Calculated properties

rhombohedral HfZr2S3Se3 (space group R3), ε_[11-20] = -1%, uniaxial
functional: r2SCAN+D3(BJ)
unit cell dimension a: 6.423 Å
c-axis length: 18.09 Å
density ρ: 5.383 g/cm³
nearest-neighbor distance averaged over all atoms: 2.579 Å
shortest Se–neighbor distance in the first coordination shell: 2.656 Å
largest Se–ligand distance in the first coordination shell: 2.692 Å

KScSiSe2S2 (space group P21)
functional: r²SCAN
formation enthalpy: -1.41 eV/atom

tetragonal Sc3Pt2Ag (space group P4/mmm)
functional: HSE
remark: doubtful: it includes the strain energy of another functional's geometry
formation enthalpy: -1.04 eV/atom

orthorhombic FeCo2B (space group Pnma), biaxially strained by +2.4% in the (010) plane
functional: r²SCAN
volume per atom: 9.8 Å³/atom